Computed values

GGA-PBEsol run on tetragonal KBiTi2O6 (potassium bismuth titanium oxide) (#123) finished: mean atomic volume = 12 Å³ per atom